First-principles data

With r2SCAN+D3(BJ), we obtain for InSbS3 (Cmc21) (+2.4% uniaxial strain along [010], other dimensions held) a strain energy Es of 1.482 meV atom⁻¹ and an axial stress under uniaxial loading (tensile positive) of 0.766 GPa.
Calculations on Cd₂Zn₃Se₃Te₂ (No. 160) (-0.5% isotropic strain within the (11-20) plane) with r2SCAN yield a strain energy Es of 0.399 meV atom⁻¹ and an average in-plane stress (tensile positive) of -0.468 GPa.